First-principles data

An N atom (bonded to 2 C and Zr, and to Hf of the surface; one of 2 alike) of intact adsorbed Zr(NMe2)4 on bare monoclinic HfO2(-111) (coverage 0.76 per nm²) was studied in r2SCAN ΔSCF on r2SCAN+rVV10 geometries (remark: its lab check passed, but had no case like this), where its N 1s core-level binding energy (CLBE, from the surface's pre-adsorption vacuum level, aligned to one measured peak) equals 402.82 eV. Within PBEsol ΔSCF on r2SCAN+rVV10 geometries, an N atom (in C8H27HfN4; bonded to 2 C and Hf) of reacted Hf(NMe2)4 (turned into C8H27HfN4 (with H3 from the slab, on O)) on (111) surface of TiN with a full oxygen overlayer where the next nitrogen layer would lie and hydrogen on every third oxygen atom (coverage = 0.62/nm2) (remark: its lab check passed, but had no case like this; an idealized termination; other products may be lower; the hole is probably overscreened in this small cell; a charge-transfer final state, so the main line may lie higher) is found to have a N 1s core-level binding energy (CLBE, Fermi-level reference, aligned to one measured peak) of 399.66 eV and a N 1s core-level shift with respect to the substrate line of 2.23 eV. An N atom (in C9H24N3Zr; bonded to 2 C and Zr; one of 3 alike) of the adsorbed product of the step N-H* + Zr(NEtMe)4 → N-Zr(NEtMe)3* + HNEtMe on β-Si3N4(0001) with 6.0 NH2 and 6.0 NH per nm² (coverage 0.67 per nm²) was studied in HSE06 ΔSCF on r2SCAN+rVV10 geometries (remark: its lab check passed, but had no case like this; the product may have lower forms), where its N 1s core-level binding energy (CLBE, from the surface's pre-adsorption vacuum level, aligned to one measured peak) equals 401.23 eV and its N 1s core-level shift with respect to the substrate line equals 0.79 eV.